{"compound": "cubic GaAs", "space_group": "F-43m", "system": "Fe on the Ga sublattice at the As-terminated core of the Frank partial dislocation of vacancy character, Burgers vector 1/3⟨111⟩, line along ⟨110⟩, fault plane (111), lowest core structure found, one defect per 16.0 Å of line", "method": "DFT-r2SCAN", "distance from Fe to its nearest atom (at the core, charge -1) [Å]": 2.49, "Löwdin charge of Fe (at the core, charge -1) [e]": 0.98, "Hirshfeld moment of Fe (at the core, charge -1) [μB]": 3.45, "distance of its best site from the core's centre (charge -1) [Å]": 3.9, "excess Voronoi volume of its best site in the clean core (charge -1) [%]": 16.5}